Simulation summary

crystal; space group; system; theory; remark; result
β-Si₃N₄(0001) (6.0 NH₂/nm², 6.0 NH/nm²); -; "surface N atom (bonded to 2 H and Si, and to Co of the adsorbate; donating an H bond to N; level with the adsorbate-free surface's top heavy atom) beside the adsorbed product of the step Co(CO)3(NO) → Co(CO)2(NO)* + CO, coverage 0.67 per nm²"; HSE06 ΔSCF on r²SCAN+rVV10 geometries; "its lab check passed, but had no case like this; the product may have lower forms"; "E_B(N 1s) (adsorbate-free surface E_vac = 0, calibrated to one experimental line) 402.57 eV; ΔE_B(N 1s) relative to the substrate line 2.13 eV"
RhH(CO)₄ on NH-precovered Rh(111) (6.0 NH/nm²); -; 1.01 nm² cell; RPBE//rev-vdW-DF2; "the same calculation in rev-vdW-DF2 missed its lab check on clean surfaces; a bond is so stretched that an adsorbate may be little more than its pieces; the layer rearranges into a higher form than its reference, and a lower one may exist; an adsorbed state may be short-lived; it may split as it lands"; "adsorbate binding energy (negative = attractive) -0.86 eV; shift in adsorption energy vs. the clean surface (positive if weaker) 1.14 eV"
reaction CH3C(CH2)CH2* → tmm* + H* on Al-terminated Ni2Al3(10-11); -; tmm: trimethylenemethane; r²SCAN+rVV10//rev-vdW-DF2; the same calculation in rev-vdW-DF2 missed its lab check; E_TS − E_IS, with the adsorbed reactant as initial state 0.94 eV
a-InGaZnO (In:Ga:Zn = 3:1:1); -; "O atom (of a hydroxyl; neighbours Ga at 1.99 Å (which has 6 O), In at 2.21 Å (5 O), In at 2.51 Å (6 O); H at 0.982 Å; 0.98 Å from the defect) at interstitial H (charge +1; as a hydroxyl; nearest metals Ga at 2.4 Å, In at 2.6 Å, In at 2.7 Å, Zn at 2.8 Å and In at 3.0 Å)"; r²SCAN ΔSCF; "a learned potential made the glass; without the cell's charged background, about 0.2 eV higher per unit of positive charge"; O 1s core-level shift (CLS) from the mean O binding energy in the pristine film 1.66 eV
α-cristobalite SiO₂(101) surface with 4.9 single silanol groups per nm²; -; "band of the torsion of OH bonded to Si (mixed with the C-C stretch of CH3 bonded to C; one mode per cell) at the reacting site after the step O-HfCl3* + tBuOH → O-HfCl2(OtBu)* + HCl (earlier: HfCl4 binds at O-H and loses Cl as HCl), 1.6 nm² cell"; r²SCAN+rVV10; "not checked against measurements; the product may have lower forms"; infrared intensity I_⊥ (per cell, field perpendicular to the surface plane) 2.8 km/mol
bare monoclinic ZrO2(-111); -; "F atom (in CF; bonded to C) of reacted CF2 (split into CF (on O and Zr) and F (on Zr)), coverage 0.75 per nm²"; r²SCAN ΔSCF on r²SCAN+rVV10 geometries; "not checked against measurements; other products may be lower"; "F 1s XPS chemical shift referenced to the F atom bonded to C in the free CF₂ molecule -3.51 eV; ΔBE_initial(F 1s) vs. F bonded to C in CF₂(g) -1.41 eV; F 1s core-level shift minus its initial-state part, relative to F bonded to C in gas-phase CF₂ -2.10 eV"
Al(CH₃)₃ on (CH₃)₃CN-precovered Mo(321) (3.0 (CH₃)₃CN/nm²); -; 1.67 nm² cell; r²SCAN+rVV10//rev-vdW-DF2; "the same calculation in rev-vdW-DF2 missed its lab check on clean surfaces; it may split as it lands; an adsorbed state may be short-lived; the layer has a lower arrangement that the search missed; the search may have missed a lower arrangement of the layer; the clean surface's cell may differ in width"; shift in adsorption energy vs. the clean surface (positive if weaker) 1.35 eV
ZrO₂:Ga (Pca2₁, 6.25% cation-site substitution, 1.56% of O sites vacant for charge balance); -; (001) film at -1% biaxial strain, one quasi-random Zr30Ga2O63 cell, uniform polarization reversal with the polar and spacer layers swapping roles; DFT-PBEsol; not checked against measurements; "ferroelectric switching energy barrier 32.3 meV per formula unit; energy of the switched state relative to the initial state, with the dopant sites unchanged 25.1 meV per formula unit; ferroelectric polarization P_s along c, half of the total reversal 2P_s 47.7 μC/cm2"
Al₄Sb₃As; P-43m; La on the Al site, an ordered alloy, in the growth that favours it most, with chemical potentials relative to the elements of -2.54 eV for La and 0 eV for Al; r²SCAN+rVV10 with HSE06 band edges; "not converged with the cell's size; not checked against measurements"; "formation energy at the VBM for charge state +1 2.38 eV; formation energy at the VBM for charge state 0 2.43 eV; defect formation enthalpy with the Fermi energy at midgap 2.43 eV"
zinc blende GaP; F-43m; vacancy on the Ga sublattice adjacent to H in an interstitial position, charge -1, spin 1/2, about Cs symmetry, nucleus: P with 4 Ga at 2.36 to 2.38 Å, 3.8 Å from the atom with the most spin; PBEsol on HSE06 geometries; -; spin-up minus spin-down electron count in the atom's Voronoi cell 0.038 electrons
Ni(100) (FM state) with Br on one Ni site 5.2 Å deep; -; -; r²SCAN+rVV10 on rescaled rev-vdW-DF2 geometries; the same calculation in rev-vdW-DF2 missed its lab check on pure metals; substitutional defect formation energy E_f (Br source: gaseous HBr − ½ H₂, Ni sink: ferromagnetic solid Ni) 3.12 eV
the reaction HCHO* → HCO* + H* on Ru(0001) precovered with 1.3 cod per nm²; -; 1.59 nm² cell, cod: 1,5-cyclooctadiene; optB88-vdW//rev-vdW-DF2; not checked against measurements; Δ_rE for separately adsorbed species -0.29 eV
bixbyite In2O3; Ia-3; N on O's site, net spin 0 μB at charge +1 and 1 μB at charge 0; DFT-r2SCAN; "one charge is never the lowest (negative U); from an extrapolated curve; such values missed their lab check"; "E_rel (q = +1, from the q = 0 geometry) 1.24 eV; E_rel (q = 0, from the q = +1 geometry) 3.36 eV"
the aqueous cleavage of the W-O bond of WO2(OH)-OWO2OH (a cluster model of WO3) by NH2OH (by its O); -; 3 further explicit waters, etchant at 1 mol/L, a path on which the metal first binds the new group; PBE0-D3(BJ)/SMD//B3LYP-D4; "this method missed its lab check; includes the metal's uptake of water; the metal may hold too few waters; forms with a further bridge, which can be much lower, were left out"; "free energy of the pre-reaction complex with respect to the isolated reactants at 25 °C -56.6 kJ mol⁻¹; Gibbs free energy of the first transition state (W-O bond formation and H transfer) relative to the separated reactants at 25 °C -27.7 kJ mol⁻¹; ΔG(INT) relative to isolated reactants (bond unbroken, new metal-bound group other than H₂O, T = 25 °C) -54.5 kJ mol⁻¹; ΔG(isolated reactants → transition state 2) for cleavage of the W–O bond at 25 °C -17.1 kJ mol⁻¹; relative Gibbs energy of the post-reaction complex (25 °C, separated reactants as zero) -24.4 kJ mol⁻¹"
zinc-blende CdTe; F-43m; Rh on Cd's site, with the pure elements as reservoirs; DFT-HSE06; "a hybrid suits this metal reservoir poorly; not checked against measurements"; "defect formation enthalpy with the Fermi energy at midgap 1.56 eV; defect charge state q (E_F at midgap) 0.00 e; formation energy at the VBM for charge state +1 1.53 eV; formation energy at the VBM for charge state 0 1.56 eV; formation energy at the VBM for charge state -1 2.78 eV"
SiClI₂* → SiClI* + I* on Si-terminated HfSi(210) (b < c < a); -; -; rev-vdW-DF2; not checked against measurements; Δ_rE for separately adsorbed species -0.29 eV